According to DFT-LDA, Zn at the In position in InAl2N2As [I-4m2, no. 119] (1 in 5) has a density of states within about 0.4 eV of the Fermi level of 0.178 states/eV per atom. At the r2SCAN meta-GGA level, the (100) surface of SnSi2Ge3 [I-4m2] (6.1 Å film, hydrogen-capped) shows a calculated band gap of 1.26 eV. According to SCAN, Mn2PtNi9 [Cmmm, no. 65] has a density of states within about 0.4 eV of the Fermi level of 0.783 states/eV per atom, a spin polarisation near the Fermi level of -49.03 % and a largest spin moment on one atom of 3.642 μB. At the PBE+D3(BJ) level, a 2D slab of LaOI [P4/nmm, no. 129] (1 layer) shows an electron affinity of 3.13 eV. At the DFT (PBE) level, Bi at the Ge position in Ge2SiN4 [I-42d, no. 122] (1 in 8) shows a net spin moment of the cell of 0.925 μB and a largest spin moment on one atom of 0.136 μB. According to DFT (PBE), ordered CdSe0.25S0.75 [Pm-3m, no. 221] has a density of 6.020 g/cm³, a mean distance to the nearest neighbour of 2.783 Å, a lattice constant a of 5.565 Å, a mean distance from S to its 6 nearest neighbours of 2.783 Å and a mean distance from Se to its 6 nearest neighbours of 2.783 Å. According to r²SCAN+rVV10, S at the N position (site 7 of 8) in ordered Ge1.5Si1.5N4 [Pm, no. 6] (1 in 16) (remark: doubtful: it includes the strain energy of another functional's geometry) has a substitution energy of 4.20 eV. According to DFT (PBEsol), a (110)-oriented slab of LaC2 (about 14 Å thick, with Y for the outermost La) has a density of states within about 0.2 eV of the Fermi level of 0.314 states/eV per atom. According to r²SCAN+D3(BJ), a 2D slab of ZrMo2O8 [P-3m1, no. 164] (2 layers) has a mean distance to the nearest neighbour of 1.783 Å, a height between the outermost atoms of 12.95 Å and a mean spacing of the layers of 6.021 Å. According to DFT (PBEsol), the (11-20) surface of ordered ZnSe0.5Te0.5 [P3m1, no. 156] (6.2 Å film) has a surface energy of 0.31 J/m². According to PBE+D3(BJ), Bi at the Hf position in HfTe2 [P-3m1, no. 164] (1 in 9) has a lattice constant a of 3.964 Å, a lattice constant c of 6.507 Å, a mean distance from the doped site to its 6 nearest neighbours of 3.048 Å and a change in volume per atom of 3.365 %. At the DFT (PBEsol) level, a (0001)-oriented slab of CrSn2 (about 10 Å thick, with Mo for the outermost Cr) shows a mean distance to the nearest neighbour of 2.770 Å, a height between the outermost atoms of 7.746 Å and a distance from a replaced site to the nearest atom of the rest of the film of 2.670 Å.